DFT results

[HISS] Hg₂S₃Zn(1 0 0) slab (space group Cmc2₁), d_slab = 18.1 Å: electron affinity = 4.52 eV
[PBEsol] GaTaO4 (space group Pna21), (010) surface, 9.3 Å film: electron affinity = 4.80 eV
[optB88-vdW] ordered Ga₀.₇₅Al₀.₂₅N(112̄0) slab (space group R3m), d_slab = 4.7 Å: electron affinity = 4.23 eV
[PBEsol+D3] SeSnTe(0 1 0) slab (space group Pnma), d_slab = 8.1 Å: electron affinity = 4.36 eV
[LDA] cadmium sulfide (CdS) (space group R3m), (112̄0) surface, d_slab = 4.1 Å: electron affinity = 4.02 eV [experiment: CdS (P63mc): electron affinity = 4.5 eV (n-type)]
[HSE06] As₂PtRb₂(1 0 0) slab (space group Cmcm), d_slab = 6.6 Å: electron affinity = 0.98 eV
[rVV10] CaFAt (space group P4/nmm), sheet, 1 layer: electron affinity = 2.78 eV
[SCAN+rVV10] ordered W₀.₅Mo₀.₅S₂, neutral Va_Mo defect in a sheet, 24 atoms/cell: electron affinity = 5.69 eV